intermetallic Hf$_{2}$V$_{3}$Rh (space group R$\bar{3}$m, #166) by r²SCAN → unit-cell edge length a 5.133 angstrom, unit-cell parameter c 12.71 angstrom